Crystal; Space group; System; Functional; Remark; Result
orthorhombic Ti₂AgAl₃; Cmmm, no. 65; -1.5% biaxial strain in the (010) plane; PET-OMat-S (machine-learned potential); -; volume 16.0 A^3/atom
Ga3BP4; Pmm2; -; r²SCAN; doubtful; conduction-band effective mass 0.39 m_e